| crystal | system | method | remark | core-level N 1s binding energy (from the vacuum level of the adsorbate-free surface, calibrated to one measured line) [eV] |
|---|---|---|---|---|
| amorphous InGaZnO₄ surface with OH at an areal density of 6.9 nm⁻² | N atom (bonded to 2 C and Ga, and to Ga of the surface) of intact adsorbed Ga(NMe2)3, areal coverage of 0.86 per square nanometer | HSE06 ΔSCF on r2SCAN+rVV10 geometries | its lab check passed, but had no case like this; one small patch, and a learned potential made the glass; the surface is metastable, as it has a lower form; a bond of the surface opens | 404.21 |
| pristine monoclinic ZrO₂(-111) | N atom (bonded to 2 C and Ta; one of 3 alike) of intact adsorbed Ta(NMe2)5, areal coverage of 0.75 per square nanometer | HSE06 ΔSCF on r2SCAN+rVV10 geometries | its lab check passed, but had no case like this; partly dissociated, with a bond stretched by over 18% | 403.15 |
| (-111) face of monoclinic-phase HfO₂ hydroxylated to 2.3 terminal and 2.3 bridging OH nm⁻² with 2.3 coadsorbed H₂O nm⁻² | N atom (in C12H33HfN4; bonded to 2 C and Hf, and to Hf of the surface) of reacted Hf(NEtMe)4 (turned into C12H33HfN4 (with H from the slab, on Hf and O)), areal coverage of 0.76 per square nanometer | r2SCAN ΔSCF on r2SCAN+rVV10 geometries | its lab check passed, but had no case like this; other products may be lower | 402.60 |
| (101) face of alpha-cristobalite SiO₂ carrying 4.9 hydroxyls per square nanometre as single silanols | N atom (in C8H17FeN2; bonded to 2 C and Fe; accepting an H bond from O; one of 2 alike) of the adsorbed product of the step O-H* + Fe(iPr-amd)2 → O-Fe(iPr-amd)* + HiPr-amd (iPr-amd = N,N'-diisopropylacetamidinato), areal coverage of 0.61 per square nanometer | HSE06 ΔSCF on r2SCAN+rVV10 geometries | its lab check passed, but had no case like this; the product may have lower forms; less sure, as electrons probably drifted into a level that the hole pulls down | 403.17 |